Computed values

[r2SCAN] AlZr2O4(AsO4) (space group No. 82): bulk modulus B = 223 GPa
[r2SCAN] NbV5C3 (space group No. 12), (111) face: workfunction = 4.25 eV
[r²SCANh] Ba31CaTi7SiN32 (space group No. 1): formation enthalpy = -1.00 eV per atom
[r2SCAN] Sr24MnNbW6N32 (space group No. 8), (010) face, spin polarization neglected: surface energy per unit area = 1.18 J m-2
[G₀W₀@r²SCAN (with r²SCAN's spin-orbit coupling added)] CsTlI4 (space group No. 14): computed lowest direct energy gap at the G0W0 level including spin–orbit interaction = 2.66 eV, computed energy difference between the lowest direct and fundamental quasiparticle gaps (G₀W₀ including spin–orbit coupling) = 0.04 eV
[r²SCANh] PbLu15W7ReO48 (space group P1): computed Eg = 1.87 eV
[r²SCAN+rVV10] Ag2CdSiTeSe3 (space group Cm), (010) surface: surface energy per unit area = 0.51 J m-2
[DD-r²SCANH with spin-orbit coupling] NaSbSe2 (space group No. 227): offset of the lowest direct gap above the band gap computed with DD-r²SCANH = 0.16 eV